With r²SCAN, we obtain for the 193Ir Mössbauer spectrum of Sr6IrIn2 [P21/c] a nuclear quadrupole splitting of Ir of 0.90 mm/s, an EFG Vzz (Ir) of 5.40 ×10²¹ V/m² and a (Vxx − Vyy)/Vzz at the Ir site of 0.69.